Simulation summary

According to PBEsol ΔSCF on r2SCAN+rVV10 geometries, a surface Ni atom (bonded to 5 Si, and to Mo of the adsorbate; level with the adsorbate-free surface's top heavy atom) beside reacted Mo(CO)6 (split into C5MoO5 (on Ni and Si) and CO (on Ni)) on NiSi(010) (clean surface, Pnma indexing, b = shortest axis) (at a coverage of 0.89/nm²) (remark: its lab check passed, but had no case like this; the thin slab distorts; the surface is metastable, as it has a lower form; other products may be lower) has a Ni 2p3/2 core-level shift with respect to the substrate line of -0.90 eV.